Relaxed structures from a DFT study of Al(N(CH3)2)(CH3) adsorbed on Al-terminated Al3Ti(110) precovered with 8.6 C per nm²

They can include metastable forms and reference structures, such as a clean host or a free molecule. Learned potentials proposed many of the starting structures, and made any amorphous part.

A slab (Al66C12Ti18), relaxed in rev-vdW-DF2 with the first 48 atoms held:
96
Lattice="10.842 0 0 -2.7105 12.9145 0 0 0 22.5" pbc="T T F"
Al 1.355 2.152 6
Al 4.066 2.152 6
Al 6.776 2.152 6
Al 9.487 2.152 6
Al -1.355 6.457 6
Al 1.355 6.457 6
Al 4.066 6.457 6
Al 6.776 6.457 6
Al -1.355 10.762 6
Al 1.355 10.762 6
Al 4.066 10.762 6
Al 6.776 10.762 6
Al 0 0 7.355
Ti 2.711 0 7.355
Al 5.421 0 7.355
Ti 8.132 0 7.355
Ti 0 4.305 7.355
Al 2.71 4.305 7.355
Ti 5.421 4.305 7.355
Al 8.132 4.305 7.355
Al 0 8.61 7.355
Ti 2.711 8.61 7.355
Al 5.421 8.61 7.355
Ti 8.131 8.61 7.355
Al 1.355 2.152 8.71
Al 4.066 2.152 8.71
Al 6.776 2.152 8.71
Al 9.487 2.152 8.71
Al -1.355 6.457 8.71
Al 1.355 6.457 8.71
Al 4.066 6.457 8.71
Al 6.776 6.457 8.71
Al -1.355 10.762 8.71
Al 1.355 10.762 8.71
Al 4.066 10.762 8.71
Al 6.776 10.762 8.71
Ti 0 0 10.066
Al 2.711 0 10.066
Ti 5.421 0 10.066
Al 8.132 0 10.066
Al 0 4.305 10.066
Ti 2.71 4.305 10.066
Al 5.421 4.305 10.066
Ti 8.132 4.305 10.066
Ti 0 8.61 10.066
Al 2.711 8.61 10.066
Ti 5.421 8.61 10.066
Al 8.131 8.61 10.066
Al 3.92 2.191 11.272
Al 4 6.366 11.349
Al 1.21 2.13 11.416
Al 9.443 2.077 11.386
Al 6.788 2.185 11.359
Al 1.267 6.427 11.381
Al -1.367 10.789 11.35
Al 4.017 10.765 11.407
Al 6.775 10.831 11.395
Al 1.319 10.861 11.433
Al 6.712 6.309 11.502
Al 9.407 6.479 11.522
Ti 2.712 0.084 12.701
Ti 0.009 4.284 12.72
Al 5.115 8.59 12.675
Ti 7.828 8.821 12.796
Al 5.307 0.693 12.894
Ti 5.314 3.99 12.888
Al 8.117 4.096 12.909
Al -0.226 8.797 12.874
Ti 2.519 8.839 13.009
Al 2.59 3.794 13.127
C 3.7 7.289 13.096
Al 8.045 12.882 13.053
Ti 5.293 12.452 13.189
C 3.695 1.936 13.338
C 6.673 5.373 13.448
C 9.195 7.473 13.352
C 4.201 10.302 13.436
C 7.243 11.034 13.527
C 0.823 2.915 13.848
Al 9.684 2.256 14.115
Al 2.319 6.289 14.099
Al 5.062 6.358 14.226
Al -1.604 10.877 14.327
C -1.165 12.76 14.26
C 6.524 0.178 14.356
C 3.762 4.812 14.448
Al -0.285 6.519 14.358
Al 7.714 6.733 14.414
C 1.107 8.063 14.367
C 6.309 8.139 14.352
Al 2.872 11.37 14.493
Al 5.9 10.039 14.586
Al 6.871 2.109 14.658
Al 2.058 1.637 14.791
Al 4.224 2.991 15.24
Al 0.785 9.836 15.257

A slab (Al66C12Ti18), relaxed in rev-vdW-DF2 with the first 48 atoms held:
96
Lattice="10.842 0 0 -2.7105 12.9145 0 0 0 22.5" pbc="T T F"
Al 1.355 2.152 6
Al 4.066 2.152 6
Al 6.776 2.152 6
Al 9.487 2.152 6
Al -1.355 6.457 6
Al 1.355 6.457 6
Al 4.066 6.457 6
Al 6.776 6.457 6
Al -1.355 10.762 6
Al 1.355 10.762 6
Al 4.066 10.762 6
Al 6.776 10.762 6
Al 0 0 7.355
Ti 2.711 0 7.355
Al 5.421 0 7.355
Ti 8.132 0 7.355
Ti 0 4.305 7.355
Al 2.71 4.305 7.355
Ti 5.421 4.305 7.355
Al 8.132 4.305 7.355
Al 0 8.61 7.355
Ti 2.711 8.61 7.355
Al 5.421 8.61 7.355
Ti 8.131 8.61 7.355
Al 1.355 2.152 8.71
Al 4.066 2.152 8.71
Al 6.776 2.152 8.71
Al 9.487 2.152 8.71
Al -1.355 6.457 8.71
Al 1.355 6.457 8.71
Al 4.066 6.457 8.71
Al 6.776 6.457 8.71
Al -1.355 10.762 8.71
Al 1.355 10.762 8.71
Al 4.066 10.762 8.71
Al 6.776 10.762 8.71
Ti 0 0 10.066
Al 2.711 0 10.066
Ti 5.421 0 10.066
Al 8.132 0 10.066
Al 0 4.305 10.066
Ti 2.71 4.305 10.066
Al 5.421 4.305 10.066
Ti 8.132 4.305 10.066
Ti 0 8.61 10.066
Al 2.711 8.61 10.066
Ti 5.421 8.61 10.066
Al 8.131 8.61 10.066
Al 6.85 2.136 11.281
Al 4.034 2.163 11.275
Al -1.325 10.79 11.323
Al 6.754 10.753 11.322
Al 1.327 2.144 11.35
Al 6.689 6.398 11.4
Al 1.341 6.455 11.419
Al 4.027 10.765 11.411
Al -1.331 6.54 11.541
Al 3.984 6.478 11.452
Al 9.555 2.043 11.613
C 9.486 4.358 11.551
Al 1.371 10.892 11.556
Ti 5.388 4.087 12.644
Ti 2.774 0.304 12.845
Al 5.23 8.548 12.793
Ti 2.58 8.687 12.835
Ti 7.884 8.785 12.828
Al -0.084 8.851 12.812
Al 8.014 12.591 12.798
Al 5.515 0.589 12.894
Ti 0.101 4.24 12.992
Al 8.189 3.914 13.108
Al 2.727 3.59 13.211
C 6.81 5.323 13.177
C 4.051 2.003 13.354
C -1.476 7.564 13.353
C 4.117 10.097 13.465
C 7.427 10.736 13.658
Ti 5.371 11.653 13.656
Al 2.45 6.158 13.9
C 1.312 0.05 14.161
Al 5.328 6.225 14.225
Al 8.034 6.428 14.244
Al 0.742 1.894 14.271
Al -0.126 6.531 14.294
C 6.483 7.866 14.346
C 1.342 7.952 14.326
C 6.706 0.033 14.376
C 3.94 4.834 14.384
Al -1.427 10.989 14.398
C 9.475 4.911 14.557
Al 2.884 11.289 14.582
Al 7.036 1.89 14.958
Al 4.611 3.023 15.061
Al 6.337 9.684 15.078
Al 0.91 9.757 15.185
Al 9.458 3.095 15.344

A slab (Al66C12Ti18), relaxed in rev-vdW-DF2 with the first 48 atoms held:
96
Lattice="10.842 0 0 -2.7105 12.9145 0 0 0 22.5" pbc="T T F"
Al 1.355 2.152 6
Al 4.066 2.152 6
Al 6.776 2.152 6
Al 9.487 2.152 6
Al -1.355 6.457 6
Al 1.355 6.457 6
Al 4.066 6.457 6
Al 6.776 6.457 6
Al -1.355 10.762 6
Al 1.355 10.762 6
Al 4.066 10.762 6
Al 6.776 10.762 6
Al 0 0 7.355
Ti 2.711 0 7.355
Al 5.421 0 7.355
Ti 8.132 0 7.355
Ti 0 4.305 7.355
Al 2.71 4.305 7.355
Ti 5.421 4.305 7.355
Al 8.132 4.305 7.355
Al 0 8.61 7.355
Ti 2.711 8.61 7.355
Al 5.421 8.61 7.355
Ti 8.131 8.61 7.355
Al 1.355 2.152 8.71
Al 4.066 2.152 8.71
Al 6.776 2.152 8.71
Al 9.487 2.152 8.71
Al -1.355 6.457 8.71
Al 1.355 6.457 8.71
Al 4.066 6.457 8.71
Al 6.776 6.457 8.71
Al -1.355 10.762 8.71
Al 1.355 10.762 8.71
Al 4.066 10.762 8.71
Al 6.776 10.762 8.71
Ti 0 0 10.066
Al 2.711 0 10.066
Ti 5.421 0 10.066
Al 8.132 0 10.066
Al 0 4.305 10.066
Ti 2.71 4.305 10.066
Al 5.421 4.305 10.066
Ti 8.132 4.305 10.066
Ti 0 8.61 10.066
Al 2.711 8.61 10.066
Ti 5.421 8.61 10.066
Al 8.131 8.61 10.066
Al 3.981 2.172 11.24
Al 4.012 6.367 11.341
Al 1.262 2.147 11.373
Al 6.809 2.142 11.358
Al 1.305 6.419 11.415
Al 3.999 10.745 11.399
Al -1.369 10.804 11.364
Al 6.759 10.817 11.388
Al 9.483 2.045 11.536
Al 6.7 6.35 11.479
Al 1.313 10.891 11.477
C 9.463 4.437 11.57
Al 9.466 6.551 11.555
Ti 2.674 0.17 12.741
Al 5.099 8.584 12.673
Ti 7.834 8.819 12.794
Al 5.293 0.621 12.866
Al 2.698 3.86 12.908
Ti 5.321 3.999 12.871
Al -0.221 8.833 12.89
Ti 0.083 4.195 12.961
Ti 2.505 8.829 13.042
Al 7.943 12.871 12.964
Al 8.104 3.954 13.05
C 3.681 7.27 13.099
Ti 5.221 12.369 13.236
C 3.759 1.966 13.283
C 6.743 5.363 13.387
C 9.223 7.482 13.375
C 4.197 10.289 13.447
C 7.247 11.002 13.535
Al 2.324 6.223 14.112
C 1.387 0.05 14.206
Al 5.107 6.352 14.186
Al 9.457 2.088 14.311
C 6.315 8.107 14.333
Al -1.613 11.025 14.342
C 6.458 0.135 14.368
C 3.839 4.791 14.374
Al -0.255 6.559 14.427
Al 7.743 6.72 14.402
C 1.098 8.111 14.394
Al 1.498 1.987 14.537
Al 2.841 11.327 14.523
Al 5.913 10.003 14.604
Al 6.733 2.028 14.826
Al 4.048 2.914 15.127
Al 0.735 9.888 15.265

A slab (Al67C15H9NTi18), relaxed in rev-vdW-DF2 with the first 48 atoms held:
110
Lattice="10.842 0 0 -2.7105 12.9145 0 0 0 25" pbc="T T F"
Al 1.355 2.152 6
Al 4.066 2.152 6
Al 6.776 2.152 6
Al 9.487 2.152 6
Al -1.355 6.457 6
Al 1.355 6.457 6
Al 4.066 6.457 6
Al 6.776 6.457 6
Al -1.355 10.762 6
Al 1.355 10.762 6
Al 4.066 10.762 6
Al 6.776 10.762 6
Al 0 0 7.355
Ti 2.711 0 7.355
Al 5.421 0 7.355
Ti 8.132 0 7.355
Ti 0 4.305 7.355
Al 2.71 4.305 7.355
Ti 5.421 4.305 7.355
Al 8.132 4.305 7.355
Al 0 8.61 7.355
Ti 2.711 8.61 7.355
Al 5.421 8.61 7.355
Ti 8.131 8.61 7.355
Al 1.355 2.152 8.71
Al 4.066 2.152 8.71
Al 6.776 2.152 8.71
Al 9.487 2.152 8.71
Al -1.355 6.457 8.71
Al 1.355 6.457 8.71
Al 4.066 6.457 8.71
Al 6.776 6.457 8.71
Al -1.355 10.762 8.71
Al 1.355 10.762 8.71
Al 4.066 10.762 8.71
Al 6.776 10.762 8.71
Ti 0 0 10.066
Al 2.711 0 10.066
Ti 5.421 0 10.066
Al 8.132 0 10.066
Al 0 4.305 10.066
Ti 2.71 4.305 10.066
Al 5.421 4.305 10.066
Ti 8.132 4.305 10.066
Ti 0 8.61 10.066
Al 2.711 8.61 10.066
Ti 5.421 8.61 10.066
Al 8.131 8.61 10.066
Al 1.361 2.097 11.35
Al 6.803 2.164 11.325
Al 4.109 2.112 11.39
Al 1.353 6.448 11.435
Al 6.696 6.381 11.441
Al 3.992 6.502 11.447
Al 4.099 10.661 11.388
Al -1.35 10.829 11.357
Al 1.371 10.834 11.446
Al 6.787 10.813 11.365
Al 9.538 2.074 11.532
Al -1.329 6.539 11.534
C 9.476 4.337 11.569
Al 3.167 12.846 12.487
Ti 5.336 4.159 12.735
Ti 2.566 8.723 12.786
Ti 7.911 8.793 12.818
Al -0.099 8.909 12.833
Ti 2.938 0.263 12.919
Al 2.727 3.839 12.912
Al 5.244 8.567 12.89
Ti 0.121 4.276 12.953
Al 7.821 12.688 12.971
Al 8.221 3.902 13.197
C 6.828 5.299 13.265
C -1.462 7.574 13.337
C 3.929 2.164 13.524
C 4.038 10.085 13.465
C 7.447 10.702 13.727
Ti 5.438 11.496 13.823
Al 2.459 6.332 13.927
C 1.358 0.073 14.084
Al 8.456 1.277 14.052
Al 0.98 1.982 14.149
C 6.723 0.102 14.299
Al 5.386 6.266 14.311
Al 8.076 6.44 14.267
Al -0.105 6.569 14.289
C 1.327 8.044 14.336
Al 5.731 1.837 14.378
C 3.897 5.025 14.36
C 6.538 7.865 14.404
Al -1.423 11.017 14.379
C 9.525 4.954 14.608
Al 2.898 11.268 14.679
Al 6.565 9.626 15.249
Al 0.856 9.797 15.25
Al 3.671 3.32 15.348
Al 9.741 3.165 15.367
N 5.314 2.533 16.14
H 6.52 4.278 16.117
H 4.273 0.726 16.596
H 1.483 3.882 16.644
C 2.311 3.17 16.793
C 6.214 3.485 16.815
H 1.877 2.175 16.984
C 5 1.412 17.061
H 7.13 2.979 17.169
H 5.913 0.84 17.299
H 2.828 3.473 17.724
H 5.713 3.947 17.685
H 4.563 1.79 17.999

A slab (Al67C15H9NTi18), relaxed in rev-vdW-DF2 with the first 48 atoms held:
110
Lattice="10.842 0 0 -2.7105 12.9145 0 0 0 25" pbc="T T F"
Al 1.355 2.152 6
Al 4.066 2.152 6
Al 6.776 2.152 6
Al 9.487 2.152 6
Al -1.355 6.457 6
Al 1.355 6.457 6
Al 4.066 6.457 6
Al 6.776 6.457 6
Al -1.355 10.762 6
Al 1.355 10.762 6
Al 4.066 10.762 6
Al 6.776 10.762 6
Al 0 0 7.355
Ti 2.711 0 7.355
Al 5.421 0 7.355
Ti 8.132 0 7.355
Ti 0 4.305 7.355
Al 2.71 4.305 7.355
Ti 5.421 4.305 7.355
Al 8.132 4.305 7.355
Al 0 8.61 7.355
Ti 2.711 8.61 7.355
Al 5.421 8.61 7.355
Ti 8.131 8.61 7.355
Al 1.355 2.152 8.71
Al 4.066 2.152 8.71
Al 6.776 2.152 8.71
Al 9.487 2.152 8.71
Al -1.355 6.457 8.71
Al 1.355 6.457 8.71
Al 4.066 6.457 8.71
Al 6.776 6.457 8.71
Al -1.355 10.762 8.71
Al 1.355 10.762 8.71
Al 4.066 10.762 8.71
Al 6.776 10.762 8.71
Ti 0 0 10.066
Al 2.711 0 10.066
Ti 5.421 0 10.066
Al 8.132 0 10.066
Al 0 4.305 10.066
Ti 2.71 4.305 10.066
Al 5.421 4.305 10.066
Ti 8.132 4.305 10.066
Ti 0 8.61 10.066
Al 2.711 8.61 10.066
Ti 5.421 8.61 10.066
Al 8.131 8.61 10.066
Al 4.052 10.722 11.267
Al 1.286 10.768 11.29
Al 4.012 2.143 11.405
Al 6.777 2.138 11.444
Al 1.358 6.542 11.405
Al 4.008 6.535 11.417
Al 6.671 6.453 11.367
Al 6.78 10.71 11.402
Al -1.384 10.813 11.354
Al 1.31 2.162 11.453
C 9.431 4.776 11.518
Al -1.355 6.875 11.618
Al 9.472 1.842 11.881
Al 5.386 8.684 12.645
Ti 5.37 4.283 12.84
Ti 2.66 8.915 12.793
Ti 0.012 12.896 12.778
Al 2.655 4.293 12.875
Ti 5.242 12.473 12.873
Ti -0.022 4.296 12.973
Al 8.056 12.636 13.038
Al 8.175 4.27 13.102
Al -0.072 9.19 13.081
C 6.769 5.653 13.238
C 1.261 5.705 13.26
C 4.062 10.315 13.314
C -1.495 7.866 13.414
Al 2.613 11.827 13.363
C 6.791 11.162 13.485
Ti 7.952 9.436 13.716
Al 4.987 1.548 13.825
Al 2.636 6.695 14.19
C 1.425 0.2 14.266
C 6.543 0.267 14.331
Al 7.712 1.882 14.268
Al 5.365 6.56 14.315
Al -0.081 6.745 14.31
Al 8.06 6.699 14.29
Al 1.257 2.158 14.45
C 3.958 5.167 14.408
C 1.412 8.356 14.412
C 6.346 8.308 14.485
C 9.433 5.151 14.589
Al 5.524 10.222 14.725
Al -1.083 11.252 14.895
Al 9.63 3.316 15.316
Al 3.674 3.392 15.254
Al 1.435 10.188 15.282
Al 3.402 12.123 16.011
H 6.342 12.63 16.284
N 4.997 10.973 16.417
H 3.88 9.246 16.982
C 6.076 11.827 16.989
H 6.984 11.23 17.188
C 4.66 9.905 17.396
H 4.593 0.66 17.475
C 5.575 0.185 17.637
H 5.549 9.293 17.626
H 6.287 0.992 17.879
H 5.74 12.283 17.935
H 4.282 10.345 18.333
H 2.77 12.452 18.523

A slab (Al67C15H9NTi18), relaxed in rev-vdW-DF2 with the first 48 atoms held:
110
Lattice="10.842 0 0 -2.7105 12.9145 0 0 0 25" pbc="T T F"
Al 1.355 2.152 6
Al 4.066 2.152 6
Al 6.776 2.152 6
Al 9.487 2.152 6
Al -1.355 6.457 6
Al 1.355 6.457 6
Al 4.066 6.457 6
Al 6.776 6.457 6
Al -1.355 10.762 6
Al 1.355 10.762 6
Al 4.066 10.762 6
Al 6.776 10.762 6
Al 0 0 7.355
Ti 2.711 0 7.355
Al 5.421 0 7.355
Ti 8.132 0 7.355
Ti 0 4.305 7.355
Al 2.71 4.305 7.355
Ti 5.421 4.305 7.355
Al 8.132 4.305 7.355
Al 0 8.61 7.355
Ti 2.711 8.61 7.355
Al 5.421 8.61 7.355
Ti 8.131 8.61 7.355
Al 1.355 2.152 8.71
Al 4.066 2.152 8.71
Al 6.776 2.152 8.71
Al 9.487 2.152 8.71
Al -1.355 6.457 8.71
Al 1.355 6.457 8.71
Al 4.066 6.457 8.71
Al 6.776 6.457 8.71
Al -1.355 10.762 8.71
Al 1.355 10.762 8.71
Al 4.066 10.762 8.71
Al 6.776 10.762 8.71
Ti 0 0 10.066
Al 2.711 0 10.066
Ti 5.421 0 10.066
Al 8.132 0 10.066
Al 0 4.305 10.066
Ti 2.71 4.305 10.066
Al 5.421 4.305 10.066
Ti 8.132 4.305 10.066
Ti 0 8.61 10.066
Al 2.711 8.61 10.066
Ti 5.421 8.61 10.066
Al 8.131 8.61 10.066
Al 4.063 10.692 11.31
Al -1.379 10.84 11.35
Al 1.252 10.773 11.307
Al 6.741 2.121 11.439
Al 6.696 6.426 11.413
Al 1.36 6.492 11.407
Al 4.015 6.475 11.381
Al 6.779 10.772 11.356
Al 1.355 2.147 11.467
Al 4.043 2.11 11.458
Al -1.38 6.634 11.527
Al 9.421 2.099 11.576
C 9.452 4.406 11.594
Al 5.168 8.546 12.681
Ti 2.547 8.852 12.671
Ti 5.403 4.288 12.8
Ti 5.347 12.492 12.804
Ti 0.011 12.888 12.777
Al 10.636 0.144 12.909
Al 2.732 4.253 12.906
Ti 0.089 4.208 13.008
Ti 7.933 8.969 13.026
Al 2.698 12.007 13.193
Al 8.254 4.156 13.284
C 6.869 5.538 13.283
C 1.335 5.662 13.272
C -1.396 7.667 13.311
Al -0.119 9.213 13.259
C 7.045 11.217 13.413
C 3.969 10.153 13.488
Al 5.196 1.651 13.922
Al 2.72 6.694 14.138
C 1.343 0.169 14.187
Al -1.827 11.169 14.25
C 6.708 0.294 14.297
Al 8.108 1.739 14.282
Al 8.159 6.586 14.339
Al 0.006 6.671 14.32
C 6.383 8.252 14.328
C 4.012 5.183 14.448
Al 5.495 6.468 14.383
C 1.449 8.362 14.392
Al 1.369 2.131 14.475
Al 5.775 10.206 14.598
C 9.537 5.117 14.717
Al 2.439 9.985 15.091
Al 3.758 3.4 15.286
Al 9.813 3.313 15.448
Al 3.773 12.127 16.001
H 6.769 12.679 16.008
N 5.449 11.026 16.33
C 6.552 11.92 16.774
H 7.476 11.343 16.962
H 4.427 9.316 17.097
C 5.229 10.01 17.392
H 5.023 0.627 17.559
H 6.148 9.425 17.565
C 6.019 0.167 17.662
H 6.276 12.434 17.711
H 6.73 0.986 17.868
H 4.935 10.494 18.338
H 3.277 12.43 18.55

A slab (Al66C12Ti18), relaxed in rev-vdW-DF2 with the first 48 atoms held:
96
Lattice="10.842 0 0 -2.7105 12.9145 0 0 0 25" pbc="T T F"
Al 1.355 2.152 6
Al 4.066 2.152 6
Al 6.776 2.152 6
Al 9.487 2.152 6
Al -1.355 6.457 6
Al 1.355 6.457 6
Al 4.066 6.457 6
Al 6.776 6.457 6
Al -1.355 10.762 6
Al 1.355 10.762 6
Al 4.066 10.762 6
Al 6.776 10.762 6
Al 0 0 7.355
Ti 2.711 0 7.355
Al 5.421 0 7.355
Ti 8.132 0 7.355
Ti 0 4.305 7.355
Al 2.71 4.305 7.355
Ti 5.421 4.305 7.355
Al 8.132 4.305 7.355
Al 0 8.61 7.355
Ti 2.711 8.61 7.355
Al 5.421 8.61 7.355
Ti 8.131 8.61 7.355
Al 1.355 2.152 8.71
Al 4.066 2.152 8.71
Al 6.776 2.152 8.71
Al 9.487 2.152 8.71
Al -1.355 6.457 8.71
Al 1.355 6.457 8.71
Al 4.066 6.457 8.71
Al 6.776 6.457 8.71
Al -1.355 10.762 8.71
Al 1.355 10.762 8.71
Al 4.066 10.762 8.71
Al 6.776 10.762 8.71
Ti 0 0 10.066
Al 2.711 0 10.066
Ti 5.421 0 10.066
Al 8.132 0 10.066
Al 0 4.305 10.066
Ti 2.71 4.305 10.066
Al 5.421 4.305 10.066
Ti 8.132 4.305 10.066
Ti 0 8.61 10.066
Al 2.711 8.61 10.066
Ti 5.421 8.61 10.066
Al 8.131 8.61 10.066
Al 4.057 2.138 11.286
Al 6.838 2.136 11.268
Al 1.323 6.477 11.348
Al 1.347 2.154 11.381
Al 6.699 6.38 11.42
Al -1.37 10.829 11.36
Al 4.025 10.799 11.437
Al 6.736 10.791 11.385
Al 9.542 2.104 11.529
Al -1.344 6.511 11.529
Al 1.343 10.884 11.508
C 9.504 4.337 11.585
Al 3.963 6.428 11.604
Al 5.507 0.312 12.647
Ti 2.733 0.241 12.833
Ti 5.37 4.059 12.816
Ti 2.536 8.754 12.792
Ti 7.917 8.791 12.803
Al -0.121 8.871 12.813
Al 5.237 8.621 12.859
Al 7.724 12.713 12.935
Ti 0.199 4.246 12.964
Al 8.293 3.959 13.225
C 6.864 5.29 13.204
C 4.107 1.857 13.328
C -1.479 7.536 13.314
Al 2.822 3.476 13.368
C 4.022 10.116 13.466
C 7.323 10.695 13.646
C 3.92 5.174 13.75
Al 2.281 6.244 13.781
Ti 5.368 11.558 13.879
Al 8.271 1.348 14.001
C 1.226 0.036 14.115
Al 5.439 6.245 14.249
Al 0.792 1.906 14.308
Al 8.055 6.443 14.269
Al -0.153 6.548 14.34
C 1.295 8.027 14.301
Al -1.51 10.983 14.33
C 6.596 0.144 14.355
C 6.511 7.872 14.384
Al 2.808 11.305 14.595
Al 5.586 1.92 14.726
C 9.49 4.964 14.673
Al 6.483 9.631 15.226
Al 0.823 9.786 15.211
Al 9.622 3.188 15.456
